With PBEsol+SOC, we obtain for monoclinic Fe2Ni7Pt3 (C2/m, no. 12) a density of states within about 0.4 eV of the Fermi level of 1.157 states/eV per atom, a largest spin moment on one atom of 2.942 μB and a largest orbital moment on one atom, in size of 0.086 μB.
With optB88-vdW+SOC, we obtain for cubic CoNi3S4 (P-43m, no. 215) a magnetic moment of 0.17 μB/atom.